NaGe$_6$ (Cmcm) / DFT (r2SCAN) / polycrystalline shear wave velocity: 2.148 km/s / θ$_D$ from elastic constants: 254.5 K
Pd$_4$Fe$_3$Pt$_5$Co$_4$Ni$_4$ (I4mm) / PET-OMat-S (machine-learned potential) / polycrystalline shear wave velocity: 2.350 km/s / θ$_D$ from elastic constants: 332.0 K
ordered BaSb$_{0.25}$As$_{0.75}$ (P1) / PET-OMat-S (machine-learned potential) / polycrystalline shear wave velocity: 1.659 km/s / θ$_D$ from elastic constants: 166.5 K
Be$_4$Sn$_4$P$_4$BiSb$_3$ (P1) / MACE-MPA-0 (machine-learned potential) / polycrystalline shear wave velocity: 2.319 km/s / θ$_D$ from elastic constants: 267.1 K